First-principles data

- Lu2Sn2O7 (Fd-3m): PBEsol bulk modulus 184 GPa
- ordered Ge2.5Sn0.5N4 (No. 82): PET-OMat-S (machine-learned potential) bulk modulus 163 GPa
- HfZrCN (No. 123): PET-MAD-S 1.6 (machine-learned potential) bulk modulus 211 GPa
- Au3Pb (No. 59): PET-MAD-S 1.6 (machine-learned potential) bulk modulus 67 GPa
- Sn2CGe (P3m1): SevenNet-0 (machine-learned potential) (remark: doubtful: it relaxed to a cell whose proportions differ from the given one's by over 8%) bulk modulus 70 GPa
- TiTaC (P3m1): SevenNet-l3i5 (machine-learned potential) (remark: doubtful: the cell is unstable against strain in DFT) bulk modulus 170 GPa
- MnFe2Co (P3m1): MACE-MPA-0 (machine-learned potential) bulk modulus 128 GPa
- Sr5Cd4Al (No. 123): SevenNet-l3i5 (machine-learned potential) bulk modulus 24 GPa